Computed values

SiGe oxide etching by aqueous HF plus H₃O⁺ (cluster Ge(OH)₂F-OSiH₃, Ge-O bond broken), 3 further explicit waters, etchant at 1 mol/L, its parts already together, associative path by LC-ωPBE-D3(BJ)/SMD//B3LYP-D4 (remark: this method missed its lab check) => Gibbs energy of the reactant complex relative to the separated reactants (25 °C) 31.5 kJ/mol, Gibbs energy of the first intermediate relative to the separated reactants (adduct, 25 °C) 22.8 kJ/mol, Gibbs energy of the second intermediate relative to the separated reactants (adduct, 25 °C) 4.1 kJ/mol, Gibbs energy of the third transition state relative to the separated reactants (Ge-O forms and H transfer, 25 °C) 38.3 kJ/mol, Gibbs energy of the third intermediate relative to the separated reactants (adduct, 25 °C) 3.5 kJ/mol, Gibbs energy of the fourth transition state relative to the separated reactants (2 H transfers, 25 °C) 18.1 kJ/mol
breaking of the silicon-silicon bond in Si(SiH₃)₂(OH)-SiH₃ (a molecular model of silicon) by the F⁻ ion in water, no further explicit waters, etchant at 1 mol/L, associative path by ωB97M-V/SMD//B3LYP-D4 (remark: this method missed its lab check; with so few waters the separated reactants lie too high, so the etchant seems too reactive) => Gibbs energy of the reactant complex relative to the separated reactants (25 °C) -36.8 kJ/mol, Gibbs energy of the first transition state relative to the separated reactants (Si-F forms, 25 °C) -16.3 kJ/mol, Gibbs energy of the first intermediate relative to the separated reactants (adduct, 25 °C) -46.5 kJ/mol, Gibbs energy of the second transition state relative to the separated reactants (Si-Si breaks, 25 °C) -18.7 kJ/mol, Gibbs energy of the second intermediate relative to the separated reactants (with the bond broken and a new group on the center, 25 °C) -29.1 kJ/mol, Gibbs energy of the third transition state relative to the separated reactants (H transfer, 25 °C) -26.3 kJ/mol
Si(SiH₃)F₂-SiH₃ + H2O (F⁻-assisted aqueous Si–Si cleavage, Si cluster model), 3 further explicit waters, etchant at 1 mol/L, associative path by r²SCAN-D4/SMD//B3LYP-D4 (remark: this method missed its lab check) => Gibbs energy of the reactant complex relative to the separated reactants (25 °C) 23.0 kJ/mol, Gibbs energy of the first transition state relative to the separated reactants (Si-O forms and 2 H transfers, 25 °C) 31.0 kJ/mol, Gibbs energy of the first intermediate relative to the separated reactants (adduct, 25 °C) 3.4 kJ/mol, Gibbs energy of the second transition state relative to the separated reactants (Si-Si breaks, 25 °C) 48.8 kJ/mol, Gibbs energy of the second intermediate relative to the separated reactants (with the bond broken and a new group on the center, 25 °C) 34.8 kJ/mol, Gibbs energy of the product complex relative to the separated reactants (25 °C) -102.7 kJ/mol
SiF₃–CH₃ + H₃O⁺(aq) (Si–C acid hydrolysis, low-k OSG cluster model), 6 further explicit waters, etchant at 1 mol/L, associative path by PBE0-D3(BJ)/SMD//B3LYP-D4 (remark: this method missed its lab check; probably too high, as the hydronium must stay beside the bond) => Gibbs energy of the reactant complex relative to the separated reactants (25 °C) 33.1 kJ/mol, Gibbs energy of the first transition state relative to the separated reactants (Si-O forms and H transfer, 25 °C) 55.9 kJ/mol, Gibbs energy of the intermediate relative to the separated reactants (adduct, 25 °C) 52.7 kJ/mol, Gibbs energy of the second transition state relative to the separated reactants (Si-C breaks and H transfer, 25 °C) 153.1 kJ/mol, Gibbs energy of the product complex relative to the separated reactants (25 °C) -48.5 kJ/mol
the aqueous cleavage of the Si-C bond of Si(OSiH3)(OH)2-CH3 (a cluster model of a low-k organosilicate) by F⁻, 3 further explicit waters, etchant at 1 mol/L, associative path by ωB97M-V/SMD//B3LYP-D4 (remark: this method missed its lab check) => Gibbs energy of the reactant complex relative to the separated reactants (25 °C) 20.1 kJ/mol, Gibbs energy of the first transition state relative to the separated reactants (Si-F forms, 25 °C) 57.0 kJ/mol, Gibbs energy of the intermediate relative to the separated reactants (adduct, 25 °C) 42.3 kJ/mol, Gibbs energy of the second transition state relative to the separated reactants (Si-C breaks and H transfer, 25 °C) 164.2 kJ/mol, Gibbs energy of the product complex relative to the separated reactants (25 °C) -63.4 kJ/mol
aqueous reaction in which the HO₂⁻ anion oxidizes the germanium–silicon bond of the SiGe model cluster GeH₂(SiH₃)-SiH₃, 1 further explicit water, etchant at 1 mol/L, multistep oxidation by ωB97M-V/SMD//B3LYP-D4 (remark: this method missed its lab check; with so few waters the separated reactants lie too high, so the etchant seems too reactive) => Gibbs energy of the reactant complex relative to the separated reactants (25 °C) 26.5 kJ/mol, Gibbs energy of the first transition state relative to the separated reactants (Si-O forms, 25 °C) 29.8 kJ/mol, Gibbs energy of the intermediate relative to the separated reactants (with the bond whole, 25 °C) -0.3 kJ/mol, Gibbs energy of the second transition state relative to the separated reactants (Ge-O forms, Ge-Si breaks and O-O breaks, 25 °C) 34.0 kJ/mol, Gibbs energy of the product complex relative to the separated reactants (25 °C) -417.2 kJ/mol
Ge-O bond breaking by HF(aq) in GeO₂ modeled as a GeCl₂(OH)-OGeH₃ cluster, 3 further explicit waters, etchant at 1 mol/L, associative path by PBE0-D3(BJ)/SMD//B3LYP-D4 (remark: this method missed its lab check) => Gibbs energy of the reactant complex relative to the separated reactants (25 °C) 14.7 kJ/mol, Gibbs energy of the first transition state relative to the separated reactants (Ge-F forms and 2 H transfers, 25 °C) 35.1 kJ/mol, Gibbs energy of the first intermediate relative to the separated reactants (adduct, 25 °C) 19.0 kJ/mol, Gibbs energy of the second transition state relative to the separated reactants (H transfer, 25 °C) 22.3 kJ/mol, Gibbs energy of the second intermediate relative to the separated reactants (adduct, 25 °C) 24.2 kJ/mol, Gibbs energy of the product complex relative to the separated reactants (25 °C) 18.4 kJ/mol
reaction Si(OH)₃-SiH₃ + HCl (Si-Si cleavage, aqueous, Si cluster model), 3 further explicit waters, etchant at 1 mol/L, its parts already together, direct path with no adduct by r²SCAN-D4/SMD//B3LYP-D4 (remark: this method missed its lab check) => Gibbs energy of the reactant complex relative to the separated reactants (25 °C) 12.0 kJ/mol, Gibbs energy of the transition state relative to the separated reactants (Si-Cl forms, Si-Si breaks and 2 H transfers, 25 °C) 125.2 kJ/mol, Gibbs energy of the product complex relative to the separated reactants (25 °C) -60.6 kJ/mol
SiH₂(SiH₃)-SiH₃ + H2O (aqueous Si–Si cleavage assisted by H2NCH2CH2NH2, Si cluster model), 3 further explicit waters, etchant at 1 mol/L, associative path by ωB97M-V/SMD//B3LYP-D4 (remark: this method missed its lab check) => Gibbs energy of the reactant complex relative to the separated reactants (25 °C) 23.1 kJ/mol, Gibbs energy of the first transition state relative to the separated reactants (Si-O forms and H transfer, 25 °C) 70.4 kJ/mol, Gibbs energy of the first intermediate relative to the separated reactants (adduct, 25 °C) 59.8 kJ/mol, Gibbs energy of the second transition state relative to the separated reactants (Si-Si breaks, 25 °C) 71.6 kJ/mol, Gibbs energy of the second intermediate relative to the separated reactants (with the bond broken and a new group on the center, 25 °C) 62.6 kJ/mol, Gibbs energy of the third intermediate relative to the separated reactants (with the bond broken and a new group on the center, 25 °C) 63.9 kJ/mol
Si–H bond-breaking reaction of the model silicon cluster Si(SiH₃)F₂-H with HF₂⁻ in water, 3 further explicit waters, etchant at 1 mol/L, associative path by ωB97M-V/SMD//B3LYP-D4 (remark: this method missed its lab check) => Gibbs energy of the reactant complex relative to the separated reactants (25 °C) 11.8 kJ/mol, Gibbs energy of the first transition state relative to the separated reactants (Si-F forms, 25 °C) 12.3 kJ/mol, Gibbs energy of the first intermediate relative to the separated reactants (adduct, 25 °C) -7.5 kJ/mol, Gibbs energy of the second transition state relative to the separated reactants (Si-F forms and H transfer, 25 °C) 23.2 kJ/mol, Gibbs energy of the second intermediate relative to the separated reactants (adduct, 25 °C) 20.4 kJ/mol, Gibbs energy of the third transition state relative to the separated reactants (Si-H breaks and H transfer, 25 °C) 29.6 kJ/mol
Si–Si oxidation in Si(SiH₃)F₂–SiH₃ (Si cluster model) by CH3COOOH(aq), 3 further explicit waters, etchant at 1 mol/L, multistep oxidation by PBE0-D3(BJ)/SMD//B3LYP-D4 (remark: this method missed its lab check) => Gibbs energy of the reactant complex relative to the separated reactants (25 °C) 28.1 kJ/mol, Gibbs energy of the first transition state relative to the separated reactants (Si-O forms and H transfer, 25 °C) 36.2 kJ/mol, Gibbs energy of the intermediate relative to the separated reactants (adduct, 25 °C) 30.3 kJ/mol, Gibbs energy of the second transition state relative to the separated reactants (Si-O forms, Si-Si breaks and O-O breaks, 25 °C) 45.7 kJ/mol, Gibbs energy of the product complex relative to the separated reactants (25 °C) -506.1 kJ/mol
breaking of the Si–O bond in the SiO₂ model compound Si(OSiH₃)(OH)₂-OSiH₃ by ethanoic acid under aqueous conditions, 3 further explicit waters, etchant at 1 mol/L, associative path by ωB97M-V/SMD//B3LYP-D4 (remark: this method missed its lab check) => Gibbs energy of the reactant complex relative to the separated reactants (25 °C) 17.1 kJ/mol, Gibbs energy of the first transition state relative to the separated reactants (Si-O forms, 25 °C) 77.2 kJ/mol, Gibbs energy of the first intermediate relative to the separated reactants (adduct, 25 °C) 74.2 kJ/mol, Gibbs energy of the second intermediate relative to the separated reactants (adduct, 25 °C) 73.5 kJ/mol, Gibbs energy of the third transition state relative to the separated reactants (Si-O breaks, 25 °C) 77.6 kJ/mol, Gibbs energy of the product complex relative to the separated reactants (25 °C) 48.0 kJ/mol